Formula & Symmetry & System & Functional & Remark & Result \\
\hline
CsHgInCl6 & P312 & - & r2SCAN+D3(BJ)+SOC & doubtful & hole mass (harmonic mean over directions) 4.757 m_e \\
tetragonal Sn$_{3}$Nb$_{4}$ & I4/mmm & (101)-oriented surface, 10.6 Å film & HSE & - & calculated band gap 0.00 eV \\
CaMgAu2 & P4/mmm & (110) surface, 4.8 Å film & PET-OMAD-S (machine-learned potential) & - & surface energy 0.66 J/m2 \\
CaZrO3 & R3c & - & WC & - & calculated band gap 4.37 eV \\
trigonal NbTi$_{5}$C$_{3}$N$_{3}$ & P3m1 & F substitutional on N (site 3 of 3), 1 in 12 & SevenNet-l3i5 (machine-learned potential) & - & substitution energy -0.82 eV \\
monoclinic Al$_{5}$Cu$_{7}$Ti & C2 & Si substitutional on Al (next to 6 Cu), 1 in 10 & TM & doubtful: it includes the strain energy of another functional's geometry & substitution energy -0.17 eV \\
hexagonal HgP$_{2}$ & P6$_{3}$/mmc & - & GGA-PBEsol & - & bulk modulus 31 GPa \\
L12 Pt$_{3}$Mn & Pm-3m & Al substitutional on Pt, 1 in 24 & HSE12 & doubtful & net spin moment of the cell 39.66 μB \\
TaNbB2 & P4/mmm & - & PBEsol+DMFT & - & largest lasting moment of a d shell in the paramagnet 0.043 μB; largest instantaneous moment of a d shell 1.636 μB; mass enhancement of the quasiparticles 1.024 \\
silicon ditelluride (SiTe$_{2}$) & - & Sn substitutional on Si in a sheet, 1 in 8 & GGA-PBEsol & - & substitution energy -0.04 eV \\
monoclinic HgSn$_{5}$Se$_{6}$ & C2/m & (010)-oriented surface, 6.3 Å film & HSE & - & calculated band gap 0.00 eV \\
orthorhombic tin monosulfide (SnS) & Cmc2$_{1}$ & 2D form, 1 layer & DFT-LDA & doubtful: it includes the strain energy of another functional's geometry & formation energy -0.42 eV/atom \\